DFT results

C$_{12}$H$_{32}$O$_{22}$Yb$_{2}$ [P$\bar{1}$]; r2SCAN+rVV10; Yb local moment 0.95 μ_B